Simulation summary

InZnAsTe (#160); r²SCAN with spin-orbit coupling; split-off energy of the valence edge in r2SCAN 0.530 eV; spin splitting at the valence edge in r2SCAN 0.000 meV; linear coefficient of the valence edge's spin splitting in r2SCAN 0.02 eV Å; share of Rashba's pattern in the valence edge's spins in r2SCAN 0.00 %; spin splitting at the conduction edge in r2SCAN 7 meV